With GFN1-xTB (tight binding), we obtain for TiO2 (titanium dioxide) in P3121, trigonal (+0.75% uniaxial deformation along [0001]) an E_strained − E_unstrained of 0.135 meV atom⁻¹ and a uniaxial stress (tension positive) of 0.329 GPa.
With PBE0, we obtain for InBr3 (indium(III) bromide) in P21/c, monoclinic a computed VBM–CBM gap of 4.24 eV.
With rigid-ion Morse (force field), we obtain for BaSrZr2O6 in P4/mmm, tetragonal an atomic volume of 14.6 Å³/atom.
With HSE06 hybrid DFT, we obtain for LaLuTa2O8 in P2, monoclinic a computed VBM–CBM gap of 5.58 eV.